DFT results

formula	symmetry	case	measured	functional	remark	result
lanthanum copper oxyselenide	P4/nmm	-1.6% (001) biaxial strain	-	MACE-MPA-0+D3(BJ) (machine-learned potential)	-	energy relative to the unstrained cell 3.951 meV/atom; mean in-plane stress, positive in tension -2.330 GPa
HfZrSi2O8	I-4m2	+4.5% shear strain between [110] and [001]	-	PBE	doubtful	hole mass (harmonic mean over directions) 2.306 m_e
Mo2Se3Te	P-3m1	P-3m1 ordering, 24% unlike pairs	-	LDA	doubtful: it includes the strain energy of another functional's geometry	formation energy -0.6 eV/atom
manganese bismuth telluride MnBiTe3	C2/m	+1.5% shear deformation between [001] and [010]	-	rev-vdW-DF2	-	net magnetic moment 0.0 μB/atom
strontium zirconium gallium antimonide SrZrGaSb	Amm2	uniaxially strained by -1% along [100]	-	PBE	doubtful	energy relative to the unstrained cell 0.359 meV/atom
lead tin tetrafluoride	C2221	+1% (010) biaxial strain	unstrained PbSnF4 (fluorite, Fm-3m): band gap 3.5 eV (quenched to room temperature)	PBEsol	-	calculated band gap 3.2 eV
Mo-Ni compound MoNi	P4/mmm	-	-	PBE	-	volume 13 Å³/atom
dibismuth tritelluride	-	two-dimensional (2D) nanosheet, under an in-plane biaxial strain of +1%	-	PBE+D3(BJ)	without LO-TO splitting	highest zone-center phonon frequency 148 cm-1